BaYBSe4 (space group P21/m, No. 11), Ba-site Sr, 1 out of 8 by TASK -> calculated widest gap near the Fermi level 2.448 eV, calculated gap between filled and empty levels 2.448 eV
Ti3Ta4NbC4 (space group P3m1), neutral Ta interstitial, 48-atom cell, from the pure elements by PBEsol -> formation energy 4.28 eV
RuN2 (space group Pnnm) by r²SCAN (remark: doubtful) -> formation energy 0.21 eV/atom
La8AgGa2 (space group C2/m) by HSE06 -> density of states within about 0.4 eV of the Fermi level 0.838 states/eV per atom
AuCoF6 (space group P-1, No. 2), 2D form, N = 3 layers by r²SCAN -> electron affinity 7.43 eV
YRh2Ga2 (space group P4/nmm, No. 129) by r2SCAN+SOC (remark: doubtful: it includes the strain energy of another functional's geometry) -> formation energy -0.88 eV/atom
hcp Hf (space group P63/mmc), (0001) surface, 10.0 Å film by r²SCAN -> density of states within about 0.2 eV of the Fermi level 1.231 states/eV per atom
Hf2TaSe4Te2 (space group P3m1), neutral Ta vacancy, 36-atom cell by HSE12s -> density of states within about 0.4 eV of the Fermi level 0.207 states/eV per atom
B5P2AsSb2(100) surface (space group C2, No. 5), 15.3 Å thick film by HSE06 (remark: doubtful: it includes the strain energy of another functional's geometry) -> surface energy 1.99 J/m2
zirconium molybdate (ZrMo2O8) (space group P-3m1, No. 164), Mo-site Au, doped with 16.7% gold by rev-vdW-DF2 -> net spin moment of the cell 1 μB, largest spin moment on one atom 0.272 μB
Y2TaNbO8 (space group Cm, No. 8), Ta-site Mo, 1 out of 4 by PBEsol -> substitution energy 3.90 eV
V5Pd7 (space group C2/m) by PET-OMat-S (machine-learned potential) -> bulk modulus 173 GPa
Mn3Co2Pt2Ni5 (space group Pm), Ag substituting for Pt (next to 4 Co, 4 Mn, 2 Ni and 2 Pt), 1 in 4 by GAM -> density of states within about 0.4 eV of the Fermi level 0.992 states/eV per atom, spin polarisation near the Fermi level -53.59 %, net spin moment of the cell 35.73 μB, largest spin moment on one atom 3.591 μB
CaCuO2 (space group Cmmm, No. 65), neutral vacant Cu site (4-fold site), pure-element reservoirs, 32-atom supercell by r²SCAN (remark: doubtful) -> formation energy -0.08 eV
Sr2CdPAs (space group Cmc21, No. 36) by SevenNet-0 (machine-learned potential) -> shear modulus (Hill average) 17.46 GPa, Young's modulus (Hill average) 45.70 GPa, highest zone-centre vibration of the computed cell 219.4 cm⁻¹, Poisson's ratio (Hill average) 0.309, longitudinal speed of sound in a polycrystal 3.731 km/s, transverse speed of sound in a polycrystal 1.962 km/s
AlSCl (space group P3m1) by r2SCAN+D3(BJ) -> elastic constant C44 5.71 GPa, Poisson's ratio (Hill average) 0.267